PBEsol predicts that IrKS<sub>2</sub>(11-20) (space group No. 164) (d<sub>slab</sub> = 11.0 Å) has an electron affinity (EA) of 3.00 eV.

BLYP predicts that the (11-20) surface of MgCd2ZnS4 (space group R3m) (10.0 Å film) has an electron affinity (EA) of 3.79 eV.

HSE06 predicts that Ge<sub>2</sub>Sn(110) (space group No. 74) (6.0 Å thick hydrogen-passivated film) has an electron affinity (EA) of 2.80 eV.

rev-vdW-DF2 predicts that Br<sub>2</sub>CaHg(11-20) (space group No. 166) (d<sub>slab</sub> = 14.5 Å) (remark: doubtful: the result may owe much to the strain of another method's geometry) has an electron affinity (EA) of 2.79 eV.